DFT results

We ran ωB97M-V//ωB97X-D3(BJ) on the gas-phase dissociation Nb(iPr)Cl4 → Nb(iPr)Cl3 + Cl (remark: not checked against measurements) and found that its bond dissociation energy at 0 K is 3.03 eV.

We ran r2SCAN with half a core hole on an O atom (neighbours In at 2.08 Å (which has 6 O), In at 2.12 Å (6 O), In at 2.19 Å (6 O)) in amorphous indium gallium oxide with an atomic In:Ga ratio of 2:1 (sample 8, generated by quenching, no defect introduced, smeared by 1 eV, energy axis anchored to the peak position measured for ZnO) (remark: not checked against measurements; a learned potential made the glass) and found that its peak cross-section of the O K-edge absorption (1st of 3 peaks) is 1.15 Mb, its peak cross-section of the O K-edge absorption (2nd of 3 peaks) is 0.97 Mb and its peak cross-section of the O K-edge absorption (3rd of 3 peaks) is 0.46 Mb.

When a Ga atom (bonded to 6 O; to 5 O without the defect; 2.66 Å from the defect) at interstitial H (charge -1; as a hydroxyl; nearest metals Ga at 2.7 Å, Ga at 2.7 Å, In at 2.8 Å, In at 2.8 Å and Ga at 3.2 Å) in amorphous In-Ga oxide (In:Ga = 3:1) is calculated with DFT-r2SCAN (remark: such values missed their lab check; a learned potential made the glass; metals trap two of the electrons, and in HSE06 such forms are almost never as stable as charge +1; includes a lasting rearrangement of the glass), the quadrupole coupling C_Q of ⁷¹Ga is -22.5 MHz and the field-gradient asymmetry η is 0.37.

When a defect-free O site near the interface of a-Al2O3 on the SnO(001) surface (3.8 Å into the amorphous Al2O3 from interface 2, total charge +1, reaction: O-H → H on another O, sought towards the channel's middle) is calculated with r2SCAN+rVV10 (remark: one path at one site in one model; not checked against measurements), the forward barrier is 1.05 eV, the reverse barrier is 1.34 eV and the reaction energy (final less initial state) is -0.29 eV.